Simulation summary

[DFT-r2SCAN] Bi3GaIn2 (P2/m, No. 10): average distance from Ga to its 12 nearest neighbors = 3.412 Å
[DFT-r2SCAN] Sc6Mn3Al2GaC3 (C2/m): average distance from Ga to its 12 nearest neighbors = 3.016 Å, average distance from Al to its 12 nearest neighbors = 3.025 Å
[DFT-r2SCAN] Y2Pt10AlGa3 (Amm2): average distance from Ga to its 12 nearest neighbors = 2.716 Å
[DFT-PBEsol] Zr8Zn4InGa3 (Immm): average distance from Ga to its 12 nearest neighbors = 2.955 Å
[DFT-r2SCAN] Al3Au2GaTi2 (Fmmm, No. 69): average distance from Ga to its 12 nearest neighbors = 2.814 Å
[DFT-r2SCAN] C2GaHf4In (C2/m, No. 12): average distance from Ga to its 12 nearest neighbors = 3.160 Å, average distance from In to its 12 nearest neighbors = 3.171 Å